DFT results

perovskite LaLuO3, (110) film at +2% biaxial strain, space group Pnma, pseudocubic axes a ≤ b by DFT-LDA (remark: the same calculation in PBEsol on the r2SCAN+rVV10 structure missed its lab check) => optical dielectric constant ε$_{opt}$ (E ∥ a) 4.71, ion-clamped dielectric constant along b 4.71, high-frequency relative permittivity parallel to the c axis 4.51